Computed values

r2SCAN+rVV10 run on CS2Ta2 [P3m1, #156] finished: crystallographic density D_x = 9.19 g/cc, energy above the convex hull of competing phases = -55 meV/atom, cohesive energy (E_coh) = 7.20 eV/atom, total DOS at the Fermi energy = 0.02 per eV per atom
r2SCAN meta-GGA run on AgBaIn4 [Cmcm, #63] finished: crystallographic density D_x = 7.16 g/cc, energy above the convex hull of competing phases = 56 meV/atom, cohesive energy (E_coh) = 2.79 eV/atom, total DOS at the Fermi energy = 0.32 per eV per atom
r2SCAN meta-GGA run on Mo13C10 [Pmm2], no spin finished: crystallographic density D_x = 8.89 g/cc, cohesive energy (E_coh) = 6.50 eV/atom, total DOS at the Fermi energy = 0.354 per eV per atom
r2SCAN meta-GGA run on CaAl3 [R-3m] finished: crystallographic density D_x = 2.47 g/cc, energy above the convex hull of competing phases = 8 meV/atom, cohesive energy (E_coh) = 3.48 eV/atom, total DOS at the Fermi energy = 0.41 per eV per atom
r2SCAN+rVV10 run on AcAsSe4Sr4 [I4/m, #87] finished: crystallographic density D_x = 5.17 g/cc, energy above the convex hull of competing phases = 32 meV/atom, cohesive energy (E_coh) = 4.78 eV/atom
DFT (PBEsol) run on GaTe3Y4 [P2/c, #13] finished: crystallographic density D_x = 6.09 g/cc, energy above the convex hull of competing phases = 10 meV/atom, total DOS at the Fermi energy = 0.32 per eV per atom
r2SCAN meta-GGA run on N2O3Zr3 [P-1, #2] finished: crystallographic density D_x = 5.03 g/cc, cohesive energy (E_coh) = 7.26 eV/atom
r2SCAN meta-GGA run on As4S4Sc7Sr [R-3m, #166] finished: crystallographic density D_x = 4.27 g/cc, energy above the convex hull of competing phases = 27 meV/atom, cohesive energy (E_coh) = 5.22 eV/atom, total DOS at the Fermi energy = 0.30 per eV per atom
r2SCAN meta-GGA run on Al19As20Sc [P-4, #81] finished: crystallographic density D_x = 3.69 g/cc, energy above the convex hull of competing phases = 36 meV/atom, cohesive energy (E_coh) = 3.88 eV/atom
r2SCAN meta-GGA run on BaO8Sr2V2 [R-3m, #166] finished: crystallographic density D_x = 4.77 g/cc, energy above the convex hull of competing phases = 0 meV/atom, cohesive energy (E_coh) = 6.03 eV/atom
r2SCAN meta-GGA run on Mg2Hf2HgB7 [P-3m1] finished: crystallographic density D_x = 8.45 g/cc, energy above the convex hull of competing phases = 24 meV/atom, cohesive energy (E_coh) = 5.60 eV/atom, total DOS at the Fermi energy = 0.13 per eV per atom
r2SCAN+rVV10 run on PtSbI [P42/mmc] finished: crystallographic density D_x = 8.31 g/cc, cohesive energy (E_coh) = 3.83 eV/atom, total DOS at the Fermi energy = 0.198 per eV per atom
r2SCAN meta-GGA run on AlBaInO4 [P6_3, #173] finished: crystallographic density D_x = 4.89 g/cc, energy above the convex hull of competing phases = 79 meV/atom, cohesive energy (E_coh) = 5.43 eV/atom
r2SCAN meta-GGA run on LiMo8Ni7O32 [C2, #5] finished: crystallographic density D_x = 5.63 g/cc, energy above the convex hull of competing phases = 13 meV/atom, cohesive energy (E_coh) = 5.39 eV/atom, total DOS at the Fermi energy = 0.22 per eV per atom
r2SCAN+U run on Ca8Mo7O32V [P-4, #81] finished: crystallographic density D_x = 4.17 g/cc, energy above the convex hull of competing phases = 28 meV/atom, total DOS at the Fermi energy = 0.16 per eV per atom
r2SCAN+rVV10 run on Bi3S6Sc [R-3, #148] finished: crystallographic density D_x = 5.51 g/cc, energy above the convex hull of competing phases = 61 meV/atom, cohesive energy (E_coh) = 3.84 eV/atom